{"compound": "KPtH₂Cl₈", "space_group": "P1̄, No. 2", "method": "r²SCAN+rVV10", "energy above the hull (EAH) [meV/atom]": 68, "cohesive energy per atom [eV/atom]": 2.72, "crystallographic density D_x [g/cm^3]": 3.10, "DFT+SOC formation energy [eV/atom]": -0.869}
{"compound": "K₂NpGeS₄", "space_group": "P2/m, No. 10", "method": "r²SCAN+rVV10", "energy above the hull (EAH) [meV/atom]": 84, "cohesive energy per atom [eV/atom]": 4.26, "crystallographic density D_x [g/cm^3]": 4.25, "DFT+SOC formation energy [eV/atom]": -1.360}